{"formula": "Zr6GaSn2 intermetallic", "sg": "P-62m", "xc": "DFT (r2SCAN)", "wavelength at the reflectance minimum [nm]": 530, "reflectance at the dip [%]": 38}
{"formula": "gold indium antimonide (Au6In2Sb)", "sg": "P-3m1", "xc": "DFT (r2SCAN)", "wavelength at the reflectance minimum [nm]": 630, "reflectance at the dip [%]": 70}
{"formula": "RhBi3", "sg": "Pnma", "xc": "r2SCAN+rVV10", "wavelength at the reflectance minimum [nm]": 440, "reflectance at the dip [%]": 55}
{"formula": "Nb5Ga intermetallic", "sg": "Cmmm", "xc": "DFT (r2SCAN)", "wavelength at the reflectance minimum [nm]": 410, "reflectance at the dip [%]": 52}
{"formula": "Mg3ZrZn4 intermetallic", "sg": "P4/mmm", "xc": "DFT (r2SCAN)", "wavelength at the reflectance minimum [nm]": 550, "reflectance at the dip [%]": 56}
{"formula": "TiAu4Zn intermetallic", "sg": "C2/m", "xc": "DFT (r2SCAN)", "wavelength at the reflectance minimum [nm]": 460, "reflectance at the dip [%]": 46}
{"formula": "skutterudite YOs4P12", "xc": "DFT (r2SCAN)", "wavelength at the reflectance minimum [nm]": 430, "reflectance at the dip [%]": 40}
{"formula": "Ti3Mn3Ge2Si", "sg": "P-62m", "xc": "DFT (r2SCAN)", "wavelength at the reflectance minimum [nm]": 510, "reflectance at the dip [%]": 44}
{"formula": "Ti2Ga3Al4 intermetallic", "sg": "C2/m", "xc": "DFT (r2SCAN)", "wavelength at the reflectance minimum [nm]": 400, "reflectance at the dip [%]": 55}
{"formula": "HfTiPd2Cu2In2", "sg": "P-4m2", "xc": "DFT (r2SCAN)", "wavelength at the reflectance minimum [nm]": 440, "reflectance at the dip [%]": 38}
{"formula": "Sr2Ru2BP2", "sg": "C2/m", "xc": "DFT (r2SCAN)", "wavelength at the reflectance minimum [nm]": 670, "reflectance at the dip [%]": 34}
{"formula": "Ca2MgAu3Al4 intermetallic", "sg": "P-4m2", "xc": "DFT (r2SCAN)", "wavelength at the reflectance minimum [nm]": 470, "reflectance at the dip [%]": 43}
{"formula": "Ga3Bi", "sg": "Pm-3m", "xc": "DFT (r2SCAN)", "wavelength at the reflectance minimum [nm]": 520, "reflectance at the dip [%]": 77}
{"formula": "yttrium zirconium tantalum nitride (Y3Zr2TaN6)", "sg": "C2/m", "xc": "DFT (r2SCAN)", "wavelength at the reflectance minimum [nm]": 450, "reflectance at the dip [%]": 8}
{"formula": "La2SI2", "sg": "R-3m", "xc": "r2SCAN+rVV10", "wavelength at the reflectance minimum [nm]": 510, "reflectance at the dip [%]": 10}
{"formula": "Ti2VAl intermetallic", "sg": "Fm-3m", "xc": "DFT (r2SCAN)", "wavelength at the reflectance minimum [nm]": 610, "reflectance at the dip [%]": 48}
{"formula": "Ba2MgIn3Ge4", "sg": "P-4m2", "xc": "DFT (r2SCAN)", "wavelength at the reflectance minimum [nm]": 700, "reflectance at the dip [%]": 49}
{"formula": "calcium indium germanide (CaInGe)", "sg": "C2/m", "xc": "DFT (r2SCAN)", "wavelength at the reflectance minimum [nm]": 500, "reflectance at the dip [%]": 54}
{"formula": "calcium lanthanum cobalt boride (CaLaCo4B4)", "sg": "P4/mmm", "xc": "DFT (r2SCAN)", "wavelength at the reflectance minimum [nm]": 410, "reflectance at the dip [%]": 36}
{"formula": "YCoSn3 intermetallic", "sg": "I4mm", "xc": "DFT (r2SCAN)", "wavelength at the reflectance minimum [nm]": 460, "reflectance at the dip [%]": 50}
{"formula": "Ag3F2", "sg": "I4/mmm", "xc": "DFT (r2SCAN)", "wavelength at the reflectance minimum [nm]": 620, "reflectance at the dip [%]": 10}
{"formula": "La2PtCu3 intermetallic", "sg": "Fmmm", "xc": "DFT (r2SCAN)", "wavelength at the reflectance minimum [nm]": 580, "reflectance at the dip [%]": 37}
{"formula": "Y2CuIn", "sg": "Fm-3m", "xc": "DFT (r2SCAN)", "wavelength at the reflectance minimum [nm]": 410, "reflectance at the dip [%]": 43}
{"formula": "Ca6PdAu5 intermetallic", "sg": "Cmmm", "xc": "DFT (r2SCAN)", "wavelength at the reflectance minimum [nm]": 600, "reflectance at the dip [%]": 52}